First-principles data

Crystal & Space group & System & Method & Remark & Result \\
\hline
clean β-Si3N4(0001) surface & - & C atom (in C6H17N2Si; bonded to 2 H and Si, and to Si of the surface) of reacted SiMe2(NMe2)2 (split into C6H17N2Si (on N and Si) and H (on N)), coverage 0.67 × 10¹⁴ cm⁻² & HSE06 ΔSCF on r2SCAN+rVV10 geometries & not checked against measurements; the surface is metastable, as it has a lower form; other products may be lower & C 1s binding energy shift relative to C bonded to 3 H and one Si in gas-phase SiMe2(NMe2)2 -0.26 eV \\
amorphous multicomponent oxide with In, Ga and Zn cations in a mole ratio of 2:2:1 & - & O atom (of a hydroxyl; neighbours Zn at 1.99 Å (which has 4 O), In at 2.15 Å (6 O); H at 0.986 Å; 0.99 Å from the defect) at interstitial H (charge +1; as a hydroxyl; nearest metals Zn at 2.3 Å, Zn at 2.5 Å, In at 2.7 Å, Ga at 2.9 Å and Ga at 3.0 Å) & r2SCAN with a full core hole & such values missed their lab check; a learned potential made the glass; includes a lasting rearrangement of the glass & defect-induced shift of the same atom's O K-edge onset 1.21 eV; O K-edge NEXAFS centroid shift referenced to the same atom without the defect 1.04 eV \\
α-Al2O3 & No. 167 & vacancy–C defect pair (VAl–CAl), charge 0, spin 1, about C1 symmetry, nucleus: Al with 6 O at 1.81 to 2.05 Å, 10.75 Å from the atom with the most spin & r2SCAN on HSE06 geometries & the ground state is unsure & ²⁷Al quadrupolar coupling constant 5.44 MHz; site spin magnetisation (Voronoi-cell integration) -0.006 electrons \\
clean Ta(110) & - & Si atom (bonded to N and 3 C; one of 2 alike) of intact adsorbed SiMe3(NHSiMe3), coverage 0.81 × 10¹⁴ cm⁻² & RPBE ΔSCF on r2SCAN+rVV10 geometries & not checked against measurements & core-level Si 2p3/2 binding-energy shift (relative to Si bonded to N and 3 C in gaseous SiMe3(NHSiMe3), after adding the adsorbate-free surface's work function) 0.23 eV \\
wurtzite GaN & No. 186 & Li–Ge defect pair (LiGa–GeGa), charge +1, spin 1, about C1 symmetry, nucleus: Ga with 4 N at 1.93 to 1.95 Å, 1.95 Å from the atom with the most spin & PBEsol on HSE06 geometries & - & ⁶⁹Ga quadrupolar coupling constant CQ 11.0 MHz; site spin magnetisation (Voronoi-cell integration) -0.001 electrons \\
monolayer of WSe2 & - & one impact of a neutral 50 eV Ar atom, incident along the normal, aimed at a point 0.1 Å from the middle of the widest gap between the top atoms, on a line that passes 1.81 Å from Se at the top and 1.94 Å from Se at the top, slab at 0 K & r2SCAN molecular dynamics & one trajectory, not a mean & final kinetic energy Ek of the atoms left behind after a 475 fs simulation 10.34 eV; ΔPE at the last time step (475 fs) 11.09 eV; cumulative energy removed by heat-bath damping at the end of the run (t = 475 fs) 3.01 eV \\
a-InGaZnO4 & - & O atom (bonded to 2 In, 1 Ga and 1 Zn; 3.19 Å from the defect) at an O vacancy with one H 3.5 Å away (charge -1; as H on metal; the missing O was bonded to 3 In and 1 Zn; the metals nearest to the vacant site are Zn at 1.5 Å, Zn at 1.7 Å, Zn at 1.8 Å, Zn at 2.4 Å and Zn at 3.2 Å) & LAK on r2SCAN geometries & such values missed their lab check; a learned potential made the glass; metals trap two of the electrons, and in HSE06 such forms are almost never as stable as charge +1; includes a lasting rearrangement of the glass & ¹⁷O quadrupolar coupling constant C_Q -2.79 MHz \\
clean W(110) & - & ordered monolayer of the alcohol C10H5F17O (R-OH → RO* + ½ H2, R = 1H,1H,2H,2H-perfluorodecyl), molecules packed at 3.54 per nm², 1 to a cell & rev-vdW-DF2 & this kind of calculation missed its lab check; such changes were mostly too negative & work function change upon coating -0.05 eV \\
gallium zinc oxide (amorphous, 1 Ga per 2 Zn) & - & O atom (of a hydroxyl; neighbours Zn at 2.05 Å (which has 4 O), Ga at 2.19 Å (5 O), Zn at 2.19 Å (5 O); H at 0.968 Å; 0.97 Å from the defect) at interstitial H (charge -1; as a hydroxyl; nearest metals Zn at 2.5 Å, Zn at 2.6 Å, Ga at 2.7 Å, Zn at 2.7 Å and Ga at 2.7 Å) & LAK on r2SCAN geometries & such values missed their lab check; a learned potential made the glass; metals trap two of the electrons, and in HSE06 such forms are almost never as stable as charge +1; includes a lasting rearrangement of the glass & ¹⁷O quadrupolar coupling constant C_Q -7.03 MHz; quadrupolar asymmetry parameter ηQ 0.26 \\
the gas-phase oxidative addition RhH(PF3)3 + H2 → RhH3(PF3)3 & - & - & ωB97M-V//ωB97X-D3(BJ) & this method missed its lab check on transition metals' reaction enthalpies & ΔHr(T = 298 K) -48.5 kJ/mol; reaction free energy ΔG at 100 °C and 1 bar -0.3 kJ/mol; reaction free energy ΔG at 200 °C and 1 bar 12.9 kJ/mol; reaction free energy ΔG at 300 °C and 1 bar 26.2 kJ/mol; reaction free energy ΔG at 400 °C and 1 bar 39.4 kJ/mol \\
cubic GaAs & - & vacancy–N defect pair (VAs–NAs), total magnetic moment 0 μB for q = +1 and 1 μB for q = 0 & DD-r2SCAN + one-dimensional multiphonon theory with HSE06 coupling & one charge is never the lowest (negative U); from an extrapolated curve; such values missed their lab check badly, and real capture can be far faster & electron capture cross section by direct multiphonon emission at 300 K for the defect in charge state +1 3.7e-13 cm² \\
amorphous In-Ga-Zn oxide (In:Ga:Zn = 1:1:4) & - & Zn atom (neighbours O at 1.95, 2.00, 2.00 and 2.13 Å; H at 1.86 Å; nearest metal Zn at 2.95 Å; 1.86 Å from the defect) at interstitial H (charge -1; as H on metal; nearest metals Zn at 1.9 Å, In at 1.9 Å, Zn at 2.2 Å, Zn at 2.5 Å and Zn at 3.2 Å) & HSE06 ΔSCF on r2SCAN geometries & not checked against measurements; a learned potential made the glass; usually not the lowest form at this charge; includes a lasting rearrangement of the glass; without the cell's charged background, about 0.2 eV higher per unit of positive charge & ΔEB(Zn 2p) with respect to the pristine-film Zn average -0.27 eV \\